Simulation summary

orthorhombic tin monoxide (SnO) (Pca21), 119Sn Mössbauer spectroscopy; r2SCAN+rVV10; isomer shift against CaSnO3 or SnO2 (Sn): 2.71 mm/s; quadrupole splitting (Sn): 2.21 mm/s; field gradient Vzz (Sn): -26.4 ×10²¹ V/m²; field gradient's asymmetry (Sn): 0.24
Y2Pd2Sn (C2/c), 119Sn Mössbauer spectrum; r²SCAN; isomer shift against CaSnO3 or SnO2 (Sn): 1.58 mm/s; quadrupole splitting (Sn): 0.12 mm/s; field gradient Vzz (Sn): -1.26 ×10²¹ V/m²; field gradient's asymmetry (Sn): 0.88
tetragonal Al4Ba2In3Sn (P-4m2), 119Sn Mössbauer spectroscopy; r²SCAN; isomer shift against CaSnO3 or SnO2 (Sn): 2.23 mm/s; quadrupole splitting (Sn): 1.20 mm/s; field gradient Vzz (Sn): -14.5 ×10²¹ V/m²; field gradient's asymmetry (Sn): 0.00
orthorhombic CuS2SeSnY (Cmcm), 119Sn Mössbauer spectroscopy; r²SCAN; isomer shift against CaSnO3 or SnO2 (Sn): 4.03 mm/s; quadrupole splitting (Sn): -0.40 mm/s; field gradient Vzz (Sn): 4.67 ×10²¹ V/m²; field gradient's asymmetry (Sn): 0.38
rhombohedral Rh8SnY3 (R3m), 119Sn Mössbauer spectroscopy; r²SCAN; isomer shift against CaSnO3 or SnO2 (Sn): 2.07 mm/s; quadrupole splitting (Sn): 0.06 mm/s; field gradient Vzz (Sn): -0.70 ×10²¹ V/m²; field gradient's asymmetry (Sn): 0.00
orthorhombic Au7Cu5Sn (Imm2), 119Sn Mössbauer spectroscopy; r²SCAN; isomer shift against CaSnO3 or SnO2 (Sn): 2.90 mm/s; quadrupole splitting (Sn): 0.57 mm/s; field gradient Vzz (Sn): -6.21 ×10²¹ V/m²; field gradient's asymmetry (Sn): 0.82
Ni5SnSb (P4/mmm), 119Sn Mössbauer spectrum; r²SCAN; isomer shift against CaSnO3 or SnO2 (Sn): 1.29 mm/s; quadrupole splitting (Sn): 0.31 mm/s; field gradient Vzz (Sn): -3.70 ×10²¹ V/m²; field gradient's asymmetry (Sn): 0.00
orthorhombic Sc2SeSn (Pmmn), 119Sn Mössbauer spectroscopy; r²SCAN; isomer shift against CaSnO3 or SnO2 (Sn): 1.97 mm/s; quadrupole splitting (Sn): -0.95 mm/s; field gradient Vzz (Sn): 10.8 ×10²¹ V/m²; field gradient's asymmetry (Sn): 0.59
C10H8Cl2N2S2Sn (C2/c), 119Sn Mössbauer spectrum; r2SCAN+rVV10; isomer shift against CaSnO3 or SnO2 (Sn): 0.88 mm/s; quadrupole splitting (Sn): 0.69 mm/s; field gradient Vzz (Sn): -8.36 ×10²¹ V/m²; field gradient's asymmetry (Sn): 0.07
trigonal NaSbSnTe3 (P3m1), 119Sn Mössbauer spectroscopy; r2SCAN+rVV10; isomer shift against CaSnO3 or SnO2 (Sn): 3.49 mm/s; quadrupole splitting (Sn): 0.12 mm/s; field gradient Vzz (Sn): -1.49 ×10²¹ V/m²; field gradient's asymmetry (Sn): 0.00
orthorhombic CuS3ScSn (Cmc21), 119Sn Mössbauer spectroscopy; r²SCAN; isomer shift against CaSnO3 or SnO2 (Sn): 3.77 mm/s; quadrupole splitting (Sn): 0.70 mm/s; field gradient Vzz (Sn): -8.41 ×10²¹ V/m²; field gradient's asymmetry (Sn): 0.02
monoclinic Al4S7Sn (Pc), 119Sn Mössbauer spectroscopy; r²SCAN; isomer shift against CaSnO3 or SnO2 (Sn): 3.56 mm/s; quadrupole splitting (Sn): 1.26 mm/s; field gradient Vzz (Sn): -14.4 ×10²¹ V/m²; field gradient's asymmetry (Sn): 0.55
SnSbAs (P3m1), 119Sn Mössbauer spectrum; r2SCAN+rVV10; isomer shift against CaSnO3 or SnO2 (Sn): 2.41 mm/s; quadrupole splitting (Sn): 0.08 mm/s; field gradient Vzz (Sn): -0.97 ×10²¹ V/m²; field gradient's asymmetry (Sn): 0.00
monoclinic K3NpS6Sn2 (C2/m), 119Sn Mössbauer spectroscopy; r2SCAN+rVV10; isomer shift against CaSnO3 or SnO2 (Sn): 3.40 mm/s; quadrupole splitting (Sn): 0.01 mm/s; field gradient Vzz (Sn): -0.128 ×10²¹ V/m²; field gradient's asymmetry (Sn): 0.78
cubic ordered V3Sn0.5Si0.5 (Pm-3), 119Sn Mössbauer spectroscopy; r²SCAN; isomer shift against CaSnO3 or SnO2 (Sn): 1.47 mm/s; quadrupole splitting (Sn): 0.00 mm/s
Zr4SnSe8 (R-3m), 119Sn Mössbauer spectrum; r2SCAN+rVV10; isomer shift against CaSnO3 or SnO2 (Sn): 3.76 mm/s; quadrupole splitting (Sn): 0.08 mm/s; field gradient Vzz (Sn): -0.91 ×10²¹ V/m²; field gradient's asymmetry (Sn): 0.00
triclinic Cl8NpSn2Tl (P-1), 119Sn Mössbauer spectroscopy; r²SCAN; isomer shift against CaSnO3 or SnO2 (Sn): 3.96 mm/s; quadrupole splitting (Sn): 1.23 mm/s; field gradient Vzz (Sn): -14.7 ×10²¹ V/m²; field gradient's asymmetry (Sn): 0.19
tetragonal BaPdSiSn2 (I4mm), 119Sn Mössbauer spectroscopy; r²SCAN; isomer shift against CaSnO3 or SnO2 (Sn): 2.22 mm/s; quadrupole splitting (Sn): -1.39 mm/s; field gradient Vzz (Sn): 15.7 ×10²¹ V/m²; field gradient's asymmetry (Sn): 0.64
tetragonal Pd6SnY (P4/mmm), 119Sn Mössbauer spectroscopy; r²SCAN; isomer shift against CaSnO3 or SnO2 (Sn): 1.74 mm/s; quadrupole splitting (Sn): 0.18 mm/s; field gradient Vzz (Sn): -2.16 ×10²¹ V/m²; field gradient's asymmetry (Sn): 0.00
monoclinic PPtSn (P21/c), 119Sn Mössbauer spectroscopy; r²SCAN; isomer shift against CaSnO3 or SnO2 (Sn): 1.98 mm/s; quadrupole splitting (Sn): 0.68 mm/s; field gradient Vzz (Sn): -7.97 ×10²¹ V/m²; field gradient's asymmetry (Sn): 0.39
CeRuSn (C2/m), 119Sn Mössbauer spectrum; r²SCAN; isomer shift against CaSnO3 or SnO2 (Sn): 1.80 mm/s; quadrupole splitting (Sn): 1.43 mm/s; field gradient Vzz (Sn): -15.4 ×10²¹ V/m²; field gradient's asymmetry (Sn): 0.87
tetragonal Hf9InSn2 (P4/mmm), 119Sn Mössbauer spectroscopy; r²SCAN; isomer shift against CaSnO3 or SnO2 (Sn): 1.38 mm/s; quadrupole splitting (Sn): 0.03 mm/s; field gradient Vzz (Sn): -0.42 ×10²¹ V/m²; field gradient's asymmetry (Sn): 0.00
monoclinic KPdSn (C2/m), 119Sn Mössbauer spectroscopy; r²SCAN; isomer shift against CaSnO3 or SnO2 (Sn): 2.00 mm/s; quadrupole splitting (Sn): -0.50 mm/s; field gradient Vzz (Sn): 5.93 ×10²¹ V/m²; field gradient's asymmetry (Sn): 0.40
tetragonal S5SnSr4 (I4), 119Sn Mössbauer spectroscopy; r2SCAN+rVV10; isomer shift against CaSnO3 or SnO2 (Sn): 3.76 mm/s; quadrupole splitting (Sn): 1.36 mm/s; field gradient Vzz (Sn): -16.4 ×10²¹ V/m²; field gradient's asymmetry (Sn): 0.00
cubic RhSnV (F-43m), 119Sn Mössbauer spectroscopy; r²SCAN; isomer shift against CaSnO3 or SnO2 (Sn): 1.51 mm/s; quadrupole splitting (Sn): 0.00 mm/s
tetragonal Bi2La4SnTe (I-4m2), 119Sn Mössbauer spectroscopy; r2SCAN+rVV10; isomer shift against CaSnO3 or SnO2 (Sn): 2.01 mm/s; quadrupole splitting (Sn): 0.27 mm/s; field gradient Vzz (Sn): -3.26 ×10²¹ V/m²; field gradient's asymmetry (Sn): 0.00
orthorhombic Ni2Sc2Sn (Cmmm), 119Sn Mössbauer spectroscopy; r²SCAN; isomer shift against CaSnO3 or SnO2 (Sn): 1.80 mm/s; quadrupole splitting (Sn): 1.59 mm/s; field gradient Vzz (Sn): -17.6 ×10²¹ V/m²; field gradient's asymmetry (Sn): 0.74
Ba2ScSnSe5 (Cmc21), 119Sn Mössbauer spectrum; r2SCAN+rVV10; isomer shift against CaSnO3 or SnO2 (Sn): 2.81 mm/s; quadrupole splitting (Sn): 0.96 mm/s; field gradient Vzz (Sn): -10.3 ×10²¹ V/m²; field gradient's asymmetry (Sn): 0.88
monoclinic AsBePSn (Cc), 119Sn Mössbauer spectroscopy; r²SCAN; isomer shift against CaSnO3 or SnO2 (Sn): 1.71 mm/s; quadrupole splitting (Sn): -0.12 mm/s; field gradient Vzz (Sn): 1.44 ×10²¹ V/m²; field gradient's asymmetry (Sn): 0.16
MgGa4Sn (P-1), 119Sn Mössbauer spectrum; r²SCAN; isomer shift against CaSnO3 or SnO2 (Sn): 2.61 mm/s; quadrupole splitting (Sn): 0.62 mm/s; field gradient Vzz (Sn): -7.02 ×10²¹ V/m²; field gradient's asymmetry (Sn): 0.63
monoclinic Ag4Ba3Sn2 (C2/m), 119Sn Mössbauer spectroscopy; r²SCAN; isomer shift against CaSnO3 or SnO2 (Sn): 1.96 mm/s; quadrupole splitting (Sn): 1.22 mm/s; field gradient Vzz (Sn): -14.0 ×10²¹ V/m²; field gradient's asymmetry (Sn): 0.54
orthorhombic BaIn3RhSn (Pmma), 119Sn Mössbauer spectroscopy; r²SCAN; isomer shift against CaSnO3 or SnO2 (Sn): 2.09 mm/s; quadrupole splitting (Sn): -0.60 mm/s; field gradient Vzz (Sn): 7.22 ×10²¹ V/m²; field gradient's asymmetry (Sn): 0.19